DFT (r2SCAN) gives a Br_O center in baddeleyite-type hafnium dioxide (3-fold Hf-coordinated O site, mean distance 2.08 Å, total magnetic moment 1 μB for q = 0 and 0 μB for q = -1) (remark: one charge would lose its carrier to a band; this method missed its lab check) a transition level above valence band (0/-1) of 4.61 eV and a transition level below conduction band (0/-1) of -0.03 eV.
dielectric-dependent range-separated hybrid r2SCAN gives Re_Zr in free-standing monolayer 1T-ZrS2 (remark: such values missed their lab check) a transition level above valence band (+1/0) of 0.61 eV, a transition level below conduction band (+1/0) of 2.25 eV, a transition level relative to the vacuum level (+1/0) of -6.89 eV, a transition level above valence band (0/-1) of 2.27 eV, a transition level below conduction band (0/-1) of 0.59 eV and a transition level relative to the vacuum level (0/-1) of -5.24 eV.